Calculated properties

With r²SCAN+rVV10, we obtain for HF/Y2O3(111) (bixbyite phase, coverage 3.1 nm⁻², clean starting surface) (in-plane supercell area: 1.94 nm2) a number of broken back bonds per cell of 0.0.
Calculations on gaseous MoCl2Br3⁺ (singlet, cation of: tribromodichloromolybdenum) with ωB97X-D3(BJ) (remark: a ground state's spin is unsure) yield a vibrational zero-point energy of 0.165 eV, a minimum harmonic frequency ω_min of 12 cm^-1 and a highest normal-mode frequency (harmonic) of 458 cm^-1.
Calculations on the reaction Si-H* + BuPO3H2 → Si-O2P(OH)Bu* + H2 (BuPO3H2 = butylphosphonic acid) on Si(100)-2×1:H, with a single H on every dimer atom (1.18 nm² periodic slab model) with r²SCAN+rVV10 (remark: not checked against measurements) yield a final-state energy with products adsorbed, relative to reactants at infinite separation of -1.05 eV, a reaction energy from the separated reactants to the separated products of -1.00 eV and a desorption energy E_des of the gas-phase product of 0.06 eV.
Calculations on the reaction Ru(tmm)(CO)3 → Ru(tmm)(CO)2* + CO* (Ru(tmm)(CO)3 = tricarbonyl(trimethylenemethane)ruthenium) at a full inhibitor layer of methanethiol (bound by MeSH → CH3S* + ½ H2; 6.3 per nm²) on clean Ru(0001) surface (1.57 nm² surface unit cell, gas-phase pressure of 10 Pa) with transition-state theory on r²SCAN+rVV10 (remark: not checked against measurements; a spectator ligand has slipped on or left its metal; from a constrained structure, not a true saddle; the inhibitors move aside, over an unknown barrier; the product can fall back, so it assumes a further step that takes 1 s; the top may be a constrained point on the way into the layer; with estimated vibrations) yield a log10 of the site-normalised net rate (s⁻¹) at 150 °C, parallel reactions not considered of -15.7, a log10 of the site-normalised net rate (s⁻¹) at 250 °C, parallel reactions not considered of -13.1 and a log10 of the site-normalised net rate (s⁻¹) at 350 °C, parallel reactions not considered of -12.8.